First-principles data

LiC6Br [P-6, #174]; r2SCAN+rVV10; net magnetic moment μ: 0.00 μ_B/atom
GaFeLu [Ama2, #40]; DFT-r2SCAN; net magnetic moment μ: 0.00 μ_B/atom
FeTiO3 (iron(II) titanate) [Pna21, #33]; r2SCAN+U; net magnetic moment μ: 0.00 μ_B/atom
ReSr2NaO6 [P21/c, #14]; DFT-r2SCAN; net magnetic moment μ: 0.00 μ_B/atom
GaIr2Sc [I4/mmm, #139]; DFT-PBE; net magnetic moment μ: 0.00 μ_B/atom
Fe2MnNa3O6 [P-1, #2]; r2SCAN+U; net magnetic moment μ: 0.50 μ_B/atom
MnK2Br6 [I4/m, #87]; r2SCAN+U+rVV10; net magnetic moment μ: 0.33 μ_B/atom
NbBr2Cl2 [P-1, #2]; r2SCAN+D4; net magnetic moment μ: 0.00 μ_B/atom
paraelectric lithium niobate [R-3c, #167]; DFT-HSE06; net magnetic moment μ: 0.00 μ_B/atom
Ag3AsO4 [P-43n]; DFT-HSE06; net magnetic moment μ: 0.00 μ_B/atom
CeSc4GaAl4 [R-3m]; DFT-r2SCAN; net magnetic moment μ: 0.00 μ_B/atom
CrCsF4 [P-62m, #189]; DFT-PBE; net magnetic moment μ: 0.00 μ_B/atom